DFT results

## InGeS3 (space group P-31m), holes
HSE06 + SOC results
thermoelectric power at 600 K and a carrier density of 1e+18 cm⁻³: 703 μV K⁻¹
thermoelectric power at 600 K and a carrier density of 1e+19 cm⁻³: 504 μV K⁻¹
thermoelectric power at 600 K and a carrier density of 1e+20 cm⁻³: 307 μV K⁻¹
thermoelectric power at 600 K and a carrier density of 1e+21 cm⁻³: 115 μV K⁻¹